{"compound": "baddeleyite-type HfO₂", "system": "vacancy–vacancy complex (VO–VO), at O sites with 4 Hf neighbors (average 2.20 Å) and 4 Hf neighbors (average 2.20 Å), spin moment 1 μB in the -1 charge state and 0 μB in the -2 charge state", "method": "r2SCAN", "remark": "the spin is unsure", "offset ΔQ of the potential energy curve minima for charge states -1 and -2 [amu^½ Å]": 1.70, "maximum atomic displacement between charge states -1 and -2 [angstrom]": 0.06}
{"compound": "amorphous InGaZnO₄ network", "system": "one Ne atom, at one cell's bottleneck, in a ring of 2 Ga, 1 In, 2 Zn and 5 O atoms, centred 0.91 Å from the nearest atom of the undisturbed glass, closest contact Ne to Zn 2.15 Å", "method": "r²SCAN+rVV10", "remark": "a learned potential made the glass; bonds of the glass change; the top is approximate, as no saddle converged", "site-to-site jump distance across the barrier [angstrom]": 2.7, "largest shift in position of a glass atom from before to after the hop [angstrom]": 1.6, "single-hop migration barrier from the shallower site (coarser settings) [eV]": 0.04, "diffusion barrier of that individual hop from its more stable site, with coarser settings [eV]": 1.66}
{"compound": "amorphous In-Ga-Zn oxide (In:Ga:Zn = 1:2:1)", "system": "O atom (bonded to 1 Ga and 2 Zn; 2.68 Å from the defect) at an O vacancy holding one H (charge -1; as H on metal; the missing O was bonded to 1 In and 2 Ga; nearest metals Ga at 1.9 Å, Ga at 1.9 Å, Zn at 3.0 Å, Ga at 3.1 Å and Ga at 3.2 Å)", "method": "r2SCAN", "remark": "such values missed their lab check; a learned potential made the glass; it may ionize in a larger cell; metals trap two of the electrons, and in HSE06 such forms are almost never as stable as charge +1; includes a lasting rearrangement of the glass", "¹⁷O quadrupole coupling constant (C_Q) [MHz]": 4.78, "asymmetry parameter of the nuclear quadrupole interaction": 0.29}
{"compound": "ZB AsGa", "system": "vacancy–Si complex (VGa–SiGa), charge 0, spin 1, about C1 symmetry, nucleus: As with 1 Si at 2.36 Å and 2 Ga at 2.46 to 2.48 Å, 3.9 Å from the atom with the most spin", "method": "HSE06", "remark": "the ground state is unsure", "net spin within the atom's Voronoi cell [electrons]": 0.054, "s-orbital spin population in the atom's PAW sphere [electrons]": 0.005, "integrated p spin density inside the atomic PAW sphere [electrons]": 0.025, "d contribution to the site's PAW-sphere spin magnetisation [electrons]": 0.001}
{"compound": "wurtzite AlN", "space_group": "P6₃mc", "system": "vanadium at the Al position, charge +1, spin 1/2, about Cs symmetry, nucleus: Al with 4 N at 1.87 to 1.92 Å, 3.14 Å from the atom with the most spin, mean of 2 alike", "method": "PBEsol on HSE06 geometries", "remark": "not a gapped ground state in this method; sensitive to the k-mesh; the isotropic part lacks core polarization", "a_iso(²⁷Al) [MHz]": 11.9, "²⁷Al dipolar hyperfine coupling b (A∥ = a_iso + 2b) [MHz]": 1.05}
{"compound": "amorphous W₆₄B₂₀N₁₆ with one W atom replaced by Ti", "system": "mean of the per-site values", "method": "RPBE on r²SCAN geometries", "remark": "not checked against measurements; a learned potential made the glass; sites were chosen for an easy hop of the host's atom", "defect-pair binding energy with a neighbouring V_W (positive: attractive, negative: repulsive) [eV]": 0.34}
{"compound": "Hf(NH)Br₃* → Hf(HBr)NBr₂* on Hf/N-terminated HfN(100)", "method": "harmonic transition-state theory on optB88-vdW//rev-vdW-DF2", "remark": "the same calculation in rev-vdW-DF2 missed its lab check on barriers", "log10 k_fwd (s⁻¹) at 200 °C": -20.3, "log10 k_fwd (s⁻¹) at 300 °C": -14.3, "log10 k_fwd (s⁻¹) at 400 °C": -10.1, "log10 of the reverse rate constant in s⁻¹ at 300 °C": 11.7}
{"compound": "polar orthorhombic (Pca21) HfO2 with Sr on 6.25% of the cation sites and Nb on 12.5% of the cation sites", "system": "stress-free, one quasi-random Hf26Nb4Sr2O64 cell", "method": "HSE06", "remark": "not checked against measurements", "ε∞ (mean)": 4.53}
{"compound": "H transfer to the surface (N(CH₃)₂* → CH₃NCH₂* + H*) on the Si-terminated NbSi₂(101̄2) slab with a preadsorbed N layer of 5.9 atoms nm⁻²", "system": "in-plane cell area 1.53 nm²", "method": "r²SCAN+rVV10//rev-vdW-DF2", "remark": "the same calculation in rev-vdW-DF2 missed its lab check on clean surfaces' barriers; the surface itself rearranges; the layer rearranges into a lower form than its reference; the layer has a lower arrangement that the search missed; the barrier may be too low, as DFT didn't follow the whole path", "Ea,rev (from separately adsorbed products) [eV]": 1.60}
{"compound": "Ir(CH₂CHCH₂)₃(a) → Ir(CH₂CHCH₂)₂(a) + CH₂CHCH₂(a) on Ir(211) precovered with 7.7 × 10¹⁴ NH/cm²", "system": "in-plane cell area 1.82 nm²", "method": "harmonic transition-state theory on r²SCAN+rVV10//rev-vdW-DF2", "remark": "the same calculation in rev-vdW-DF2 missed its lab check on clean surfaces' barriers; may be too fast, as any rise to the separated fragments isn't counted", "log10 k_fwd (s⁻¹) at 200 °C": 7.9, "log10 k_fwd (s⁻¹) at 300 °C": 8.8, "log10 k_fwd (s⁻¹) at 400 °C": 9.4, "log10 of the probability of reaction per impinging gas molecule at 300 °C, provided the layer does not block it": 0.0}
{"compound": "cubic BAs", "space_group": "F-43m", "system": "interstitial Fe, charge +1, 3 unpaired electrons, no free-carrier scattering, 1e20 defects/cm³", "method": "PBEsol (partly with r²SCAN force constants) + T-matrix and Boltzmann transport", "remark": "the same calculation in r2SCAN missed its lab check on dopants that give free carriers; leaves out scattering by the defect's spin or reorientation; rough, as its electronic state depends on the k-points; sensitive to a small gap between the defect's levels", "reduction in lattice thermal conductivity at 300 K [%]": 89, "extra thermal resistivity at T = 300 K [m K/kW]": 6.7}
{"compound": "hexagonal La₂O₃", "system": "H–N complex (Hᵢ–N_O), charge -1, spin 1/2, on the O site with 6 La at a mean 2.73 Å, about C3v symmetry, nucleus: La with 6 O at 2.36 to 2.78 Å, 1 H at 2.38 Å and 1 N at 2.83 Å, 2.38 Å from the atom with the most spin, mean of 3 alike", "method": "PBEsol on HSE06 geometries", "remark": "hardly checked against measurements for such a metal; this charge is never the stable one; the orbital term is left out, and may be large; the isotropic part lacks core polarization", "¹³⁹La Fermi contact hyperfine coupling [MHz]": -6.63, "lanthanum-139 axial hyperfine parameter b (with A∥ = a + 2b) [MHz]": 5.13}
{"compound": "diamond-cubic Ge", "system": "Si–As complex (SiGe–AsGe), at the measured lattice, charge +1, C3v symmetry, local vibrational mode: the 2nd highest of 2, mainly a stretch of As-Si", "method": "RPBE", "harmonic vibrational frequency (64-site supercell, single k-point) [cm⁻¹]": 354}
{"compound": "single Co adatom at a close-packed step of fcc Co(100)", "method": "RPBE", "energy at the lower step edge relative to the terrace [eV]": -0.285}
{"compound": "amorphous In-Ga-Zn oxide (In:Ga:Zn = 5:1:3)", "system": "O atom (bonded to 2 In and 2 Zn; 3.72 Å from the defect) at an O vacancy (charge +2; the missing O was bonded to 2 In and 2 Zn; nearest metals In at 2.1 Å, Zn at 2.4 Å, In at 2.6 Å, Zn at 2.8 Å and Zn at 2.8 Å)", "method": "HSE06 on r²SCAN geometries", "remark": "such values missed their lab check; a learned potential made the glass; includes a lasting rearrangement of the glass", "¹⁷O quadrupole coupling constant (C_Q) [MHz]": 1.21}
{"compound": "CH₃CHCH₂* ⟶ CH₂CHCH₂* + H* on a 12.7 nm⁻² Pt-precovered, Si-terminated PtSi(011) surface (b < a < c)", "system": "in-plane cell area 1.58 nm²", "method": "harmonic transition-state theory on rev-vdW-DF2", "remark": "this method missed its lab check on clean surfaces' barriers; the surface itself rearranges; the layer rearranges into a lower form than its reference; the layer has a lower arrangement that the search missed; counts from the reactant's rearranged layer; the layer is metastable", "log10 k_fwd (s⁻¹) at 200 °C": 6.5, "log10 k_fwd (s⁻¹) at 300 °C": 7.6, "log10 k_fwd (s⁻¹) at 400 °C": 8.4}
{"compound": "amorphous Ga-Zn oxide (Ga:Zn = 1:2)", "system": "O atom (bonded to 3 Ga; 2.61 Å from the defect) at an O vacancy holding one H (charge -1; as H on metal; the missing O was bonded to 1 Ga and 2 Zn; nearest metals Zn at 1.5 Å, Ga at 1.6 Å, Zn at 1.9 Å, Ga at 3.2 Å and Zn at 3.2 Å)", "method": "HSE06 on r²SCAN geometries", "remark": "such values missed their lab check; a learned potential made the glass; metals trap two of the electrons, and in HSE06 such forms are almost never as stable as charge +1", "¹⁷O quadrupole coupling constant (C_Q) [MHz]": 5.22}
{"compound": "cubic AlAs₈Ga₇", "space_group": "F4̄3m", "system": "interstitial Cl (Clᵢ), alloy with ordered site occupancies", "method": "r2SCAN", "shortest Cl–Al separation, defect charge +1 [angstrom]": 2.18, "shortest Cl–Al separation, defect charge -1 [angstrom]": 2.27}
{"compound": "monoclinic P21/c Hf₀.₅Zr₀.₅O₂ doped with 6.25% Sn on the cation sites", "system": "epitaxial constraint: polar phase (111), biaxial strain -2%, orientation of lowest energy for this phase, 1 SQS, Hf₁₅Zr₁₅Sn₂O₆₄", "method": "r²SCAN+rVV10", "remark": "the monoclinic phase is strongly distorted", "calculated density [g/cm3]": 7.986, "effective frequency of the polar phonons [cm⁻¹]": 318}
{"compound": "amorphous SiBCN with 8 at.% H (Si₂₈B₂₄N₅₄C₈H₁₀ model)", "system": "one Xe atom", "method": "PBE0-D3(BJ) on r²SCAN+rVV10 geometries", "remark": "not checked against measurements; the glass is a bond-switching model; in some cells counted from a lower form of the glass, or what the saddle joins is unconfirmed, or a structure isn't fully relaxed, or the barrier is only a lower bound for its path, or one of the path's saddles is unconfirmed, so the barrier may be too low", "median migration energy Em of 5 model cells (deepest site to the peak of the lowest-barrier path across the glass) [eV]": 3.31}
{"compound": "SiO₂ (amorphous, surface OH: 4.1 nm⁻²)", "system": "band of the Si-O stretch of OH bonded to Si (the 3rd highest in wavenumber of 3 such; one mode per cell) at the reacting site after the step (O)2Hf(NEtMe)2* + H2O → (O)2Hf(NEtMe)(OH)* + HNEtMe (earlier: Hf(NEtMe)4 binds at O-H and loses NEtMe as HNEtMe, then the grafted group loses NEtMe as HNEtMe to another O-H), in-plane cell area of 1.5 nm²", "method": "r²SCAN+rVV10", "remark": "one small patch, and a learned potential made the glass; the product may have lower forms", "average length of the bonds undergoing the stretching vibration [angstrom]": 1.637, "longitudinal Cartesian force constant between the bonded atoms [eV/Å²]": 24.9, "weight of the assigned motion in the band [%]": 67}
{"compound": "hafnium substituting for indium near the interface of amorphous HfO₂ on amorphous In₃GaZn₂O₈", "system": "2.4 Å from interface 1 in a-In₃GaZn₂O₈, coordinated by 6 O", "method": "HSE06", "remark": "one site in one model; shallow levels aren't counted", "charge state stable throughout the band gap of amorphous In₃GaZn₂O₈ [e]": 1}
{"compound": "orthorhombic Si₂Ti", "space_group": "Fddd", "system": "Re diffusing interstitially, a is the shortest and c the longest lattice vector", "method": "optB86b-vdW on r²SCAN geometries", "remark": "not checked against measurements", "migration energy along [11̄0] [eV]": 0.90, "barrier to long-range 3D migration [eV]": 0.96, "solution energy at the highest saddle point, relative to bulk Re [eV]": 3.80, "energy cost of the true interstitial over the most stable form, where it replaces a host atom on its site [eV]": 0.21, "interstitial migration energy Em along a path that never takes a substitutional site [eV]": 0.69}
{"compound": "beta-N₄Si₃", "system": "vacancy–C complex (VN–CN), at N sites with 3 Si neighbors (average 1.74 Å) and 3 Si neighbors (average 1.74 Å), spin moment 0 μB in the -2 charge state and 1 μB in the -3 charge state", "method": "HSE06", "remark": "the pair isn't bound at some charges; such barriers missed their lab check, and real ones can be far lower", "classical barrier for electron capture at charge state -2 (configuration-coordinate diagram) [eV]": 0.14, "electron capture barrier from Marcus theory (initial charge state -2) [eV]": 0.13}
{"compound": "cubic Cu", "space_group": "Fm3̄m", "system": "solute element Zn at the (111)-oriented free surface, unreconstructed stepped (332) slab, type-B close-packed step edge with a triangular microfacet, terraces 11.7 Å across, 7.6 Å of step per Zn atom", "method": "RPBE on rescaled PBEsol geometries", "remark": "the same calculation in r2SCAN+rVV10 missed its lab check; sensitive to the k-mesh; the binding is too near zero to tell its sign", "step binding energy (most stable step site vs. most stable terrace site, positive if the step is favored) [eV]": 0.05, "change in step energy per unit length on moving Zn from the terrace to the step [meV/Å]": -6, "log₁₀(θ_step/θ_terrace) for the most favorable step and terrace sites in the dilute Boltzmann limit at 25 °C": 0.9, "log₁₀(θ_step/θ_terrace) for the most favorable step and terrace sites in the dilute Boltzmann limit at 200 °C": 0.5, "log₁₀(θ_step/θ_terrace) for the most favorable step and terrace sites in the dilute Boltzmann limit at 400 °C": 0.4}
{"compound": "gas-phase dissociation NbF5(NCMe) → NbF5 + MeCN", "system": "NCMe: acetonitrile", "method": "B2GP-PLYP-D3(BJ)//ωB97X-D3(BJ)", "remark": "not checked against measurements", "D_0 [eV]": 0.91}
{"compound": "amorphous In-Zn-O with In:Zn = 5:1", "system": "O atom (bonded to 3 In; to 3 In and 1 Zn without the defect; 1.53 Å from the defect) at interstitial H (charge +1; as a hydroxyl; nearest metals Zn at 2.5 Å, Zn at 2.5 Å, In at 2.7 Å, In at 2.7 Å and In at 2.8 Å)", "method": "r2SCAN", "remark": "not checked against measurements; a learned potential made the glass; without the cell's charged background, about 0.2 eV higher per unit of positive charge; with the core hole its sign may differ", "initial-state oxygen 1s core-electron binding energy minus its mean value in the film without defects [eV]": -0.53, "initial-state chemical shift of the O 1s XPS binding energy from the same atom's defect-free value [eV]": -0.09}
{"compound": "(100)-oriented orthorhombic Hf₀.₅Zr₀.₅O₂ on amorphous SiO₂", "system": "O vacancy with added F (charge -1; 0.7 Å into the orthorhombic Hf0.5Zr0.5O2 from the interface; nearest its centre are F at 0.0 Å, Hf at 2.1 Å and Zr at 2.2 Å) in a stack", "method": "PBEsol on HSE06 geometries", "remark": "atoms' shifts narrowly missed their lab check; one small model of the interface; the alloy is an ordered stand-in", "defect-induced initial-state Hf 4f CLS of a single atom at 2.1 Å from the centre of the defect [eV]": 0.27, "defect-induced initial-state Zr 3d CLS of a single atom at 2.2 Å from the centre of the defect [eV]": -0.65, "defect-induced initial-state O 1s binding-energy shift for one atom 2.6 Å from the defect center (lower-valued of 2 site types at that distance) [eV]": -0.27, "defect-induced O 1s BE shift without final-state effects (one atom 2.6 Å from the defect center, higher signed value of the 2 site types there) [eV]": -0.10, "defect-induced initial-state O 1s binding-energy shift for one atom 2.7 Å from the defect center (lower-valued of 2 site types at that distance) [eV]": -0.13, "defect-induced O 1s BE shift without final-state effects (one atom 2.7 Å from the defect center, higher signed value of the 2 site types there) [eV]": -0.06}
{"compound": "monoclinic ZrO2", "space_group": "P21/c", "system": "Mg on Zr's site, net spin 1 μB at charge -1 and 0 μB at charge -2", "method": "HSE06", "remark": "one charge is never the lowest (negative U)", "trap level Et − Ev (-/2-) [eV]": 1.04, "trap depth Ec − Et (-/2-) [eV]": 4.25}
{"compound": "MoP", "space_group": "P-6m2", "system": "free-standing 3.02 nm thick (0001) film, 19 atomic layers, both faces Mo-terminated, with 5.5 O atoms/nm² adsorbed in an ordered layer on the top face", "method": "RPBE on rescaled r²SCAN geometries", "DOS(EF) normalised by the number of atoms in the conductor [states/(eV atom)]": 0.514}
{"compound": "near-interface V_O–H complex for a-Al₂O₃ on ZnO(112̄0)", "system": "z = 0.5 Å into ZnO, with z = 0 at interface 1", "method": "r2SCAN", "remark": "one site in one model; shallow levels aren't counted; the passivant doesn't stay bonded at the defect; its depth differs with its charge", "stable charge state at the VBM of ZnO [e]": 3, "favored charge state under n-type-limit conditions, EF = EC of ZnO [e]": 1}
{"compound": "single yttrium atom on the (100) face of nickel", "method": "transition-state theory on r²SCAN+rVV10 with RPBE's prefactor", "remark": "this method missed its lab check on barriers", "single-path hopping rate in the most favourable direction at 25 °C [s⁻¹]": 1.9e+08, "single-path hopping rate in the most favourable direction at 100 °C [s⁻¹]": 1.2e+09, "single-path hopping rate in the most favourable direction at 250 °C [s⁻¹]": 9e+09, "single-path hopping rate in the most favourable direction at 400 °C [s⁻¹]": 2.8e+10}